Simulation summary

Compound & Symmetry & System & Method & Computed band gap [eV] & expt. \\
\hline
trigonal ordered ZrSe₁.₆Te₀.₄ & P3m1 & - & DFT-HSE06 & 0.0 & - \\
tetragonal CS₂ & P4₂/mnm & at 3 GPa & DFT-HSE06 & 2.9 & - \\
A15 V₃Au & - & -1% uniaxial strain along [001] & DFT-HSE06 & 0.0 & unstrained V3Au (A15, Pm-3n): band gap = 0 eV (a metal, no gap) \\
trigonal Zr₂TiS₆ & P3̄1m & - & PBEsol+SOC & 0.5 & - \\